Crystal	System	Theory	Remark	Result
WSe2 monolayer	one impact of a neutral 25 eV H atom, incident along the normal, aimed at a point 0.1 Å from the highest W atom, on a line that passes 1.84 Å from Se at the top and 1.87 Å from Se at the top, slab at 0 K, depths below the host's highest atom, negative above it	r²SCAN molecular dynamics	one trajectory, not a mean	slab KE at t = 5.4 fs 0.12 eV; slab KE at t = 6.5 fs 0.50 eV; slab KE at t = 7.4 fs 0.54 eV; slab KE at t = 8.3 fs 0.55 eV; slab KE at t = 10.2 fs 0.54 eV; slab KE at t = 11.1 fs 0.53 eV
bare amorphous Al2O3	one impact of a neutral 15 eV Ar atom, incident along the normal, aimed at a point 0.1 Å from the middle of the widest gap between the top atoms, on a line that passes 0.60 Å from O 1.6 Å below the top and 1.78 Å from Al 1.7 Å below the top, slab at 0 K, depths below the host's highest atom, negative above it	r²SCAN molecular dynamics	one trajectory, not a mean; a learned potential made the glass	slab KE at t = 110.6 fs 5.25 eV; slab KE at t = 131.6 fs 4.85 eV; slab KE at t = 149.6 fs 5.15 eV; slab KE at t = 167.6 fs 5.49 eV; slab KE at t = 185.6 fs 5.69 eV; slab KE at t = 227.6 fs 4.93 eV
amorphous SiO2 with 1.4 free OH groups per nm²	one impact of a neutral 25 eV Cl atom, incident along the normal, on a line that passes 0.34 Å from O 0.6 Å below the top and 1.46 Å from Si 1.2 Å below the top, slab at 0 K, depths below the host's highest atom, negative above it	r²SCAN molecular dynamics	one trajectory, not a mean; a learned potential made the glass	slab KE at t = 37.7 fs 14.74 eV; slab KE at t = 53.5 fs 12.74 eV; slab KE at t = 95.8 fs 11.72 eV; slab KE at t = 170 fs 5.64 eV; slab KE at t = 207.2 fs 4.80 eV; slab KE at t = 265.7 fs 5.14 eV
bare W(100)	one impact of a neutral 25 eV He atom, incident along the normal, on a line that passes 0.93 Å from W at the top and 1.44 Å from W 1.5 Å below the top, slab at 0 K, depths below the host's highest atom, negative above it	r²SCAN molecular dynamics	one trajectory, not a mean	slab KE at t = 12.5 fs 0.43 eV; slab KE at t = 14.6 fs 0.48 eV; slab KE at t = 22 fs 1.02 eV; slab KE at t = 55.8 fs 3.46 eV; slab KE at t = 112.9 fs 5.56 eV; slab KE at t = 186.1 fs 6.31 eV
H-terminated Si(100)-(2×1) (one H per dimer atom)	one impact of a neutral 25 eV Ar atom, incident along the normal, on a line that passes 0.35 Å from H 1.4 Å above the top and 0.28 Å from Si at the top, slab at 0 K, depths below the host's highest atom, negative above it	r²SCAN molecular dynamics	one trajectory, not a mean	slab KE at t = 518.5 fs 3.87 eV
adsorbate-free Cu(111)	one impact of a neutral 50 eV Ar atom, incident at 55° from the normal, on a line that passes 1.26 Å from Cu at the top and 0.38 Å from Cu at the top, slab at 0 K, depths below the host's highest atom, negative above it	r²SCAN molecular dynamics	one trajectory, not a mean	slab KE at t = 0.8 fs 0.00 eV; slab KE at t = 5 fs 0.00 eV; slab KE at t = 9.2 fs 0.00 eV; slab KE at t = 13.4 fs 0.00 eV; slab KE at t = 17.6 fs 0.00 eV; slab KE at t = 21.8 fs 0.01 eV
rearranged form of bare β-Si3N4(0001)	one impact of a neutral 25 eV O atom, incident along the normal, aimed at a point 0.1 Å from the highest Si atom, on a line that passes 0.10 Å from Si 0.6 Å below the top and 1.66 Å from N at the top, slab at 0 K, depths below the host's highest atom, negative above it	r²SCAN molecular dynamics	one trajectory, not a mean	slab KE at t = 0.5 fs 0.00 eV; slab KE at t = 4.1 fs 0.00 eV; slab KE at t = 7.7 fs 0.02 eV; slab KE at t = 11.3 fs 0.10 eV; slab KE at t = 14.9 fs 4.65 eV; slab KE at t = 18.8 fs 18.29 eV
adsorbate-free GaN(10-10)	one impact of a neutral 15 eV Ar atom, incident along the normal, aimed at a point 0.1 Å from the middle of the widest gap between the top atoms, on a line that passes 1.64 Å from N at the top and 1.73 Å from Ga 0.3 Å below the top, slab at 0 K, depths below the host's highest atom, negative above it	r²SCAN molecular dynamics	one trajectory, not a mean	slab KE at t = 64.4 fs 5.04 eV; slab KE at t = 84 fs 2.75 eV; slab KE at t = 98.1 fs 3.07 eV; slab KE at t = 112.1 fs 4.01 eV; slab KE at t = 126.1 fs 4.96 eV; slab KE at t = 168.2 fs 5.72 eV
free monolayer of h-BN	one impact of a neutral 25 eV Ne atom, incident along the normal, aimed at a point 0.1 Å from the highest B atom, on a line that passes 0.10 Å from B at the top and 1.38 Å from N at the top, slab at 0 K, depths below the host's highest atom, negative above it	r²SCAN molecular dynamics	one trajectory, not a mean	slab KE at t = 49.7 fs 9.07 eV; slab KE at t = 89.8 fs 10.17 eV; slab KE at t = 172.7 fs 12.35 eV
hydroxylated monoclinic HfO2(-111), with 2.3 terminal OH and 2.3 bridging OH per nm², after 4.6 exchanges per nm² of OH for F	one impact of a neutral 50 eV Ar atom, incident along the normal, aimed at a point 0.1 Å from the highest Hf atom, on a line that passes 1.88 Å from F 0.6 Å above the top and 0.10 Å from Hf 0.4 Å below the top, slab at 0 K, depths below the host's highest atom, negative above it	r²SCAN molecular dynamics	the pseudopotentials make the closest collision's repulsion too high; one trajectory, not a mean	slab KE at t = 26.8 fs 23.60 eV; slab KE at t = 33.7 fs 25.72 eV; slab KE at t = 40.1 fs 23.33 eV; slab KE at t = 46.4 fs 21.82 eV; slab KE at t = 86.7 fs 11.01 eV; slab KE at t = 422.5 fs 8.33 eV
adsorbate-free MgO(100)	one impact of a neutral 15 eV Ar atom, incident along the normal, aimed at a point 0.1 Å from the highest Mg atom, on a line that passes 0.10 Å from Mg at the top and 0.09 Å from O 2.1 Å below the top, slab at 0 K, depths below the host's highest atom, negative above it	r²SCAN molecular dynamics	the total energy wasn't well conserved; one trajectory, not a mean	slab KE at t = 97 fs 5.94 eV; slab KE at t = 115 fs 6.04 eV; slab KE at t = 130 fs 5.63 eV; slab KE at t = 145 fs 5.95 eV; slab KE at t = 187 fs 3.93 eV
O/Ru(0001) with 15.9 O per nm² added to the bare surface	one impact of a neutral 25 eV Ar atom, incident along the normal, on a line that passes 0.79 Å from O 1.2 Å above the top and 0.77 Å from Ru at the top, slab at 0 K, depths below the host's highest atom, negative above it	r²SCAN molecular dynamics	one trajectory, not a mean	slab KE at t = 56.9 fs 8.06 eV; slab KE at t = 71.9 fs 5.66 eV; slab KE at t = 86.9 fs 9.26 eV; slab KE at t = 101.7 fs 5.85 eV; slab KE at t = 142.2 fs 8.42 eV; slab KE at t = 469.6 fs 6.69 eV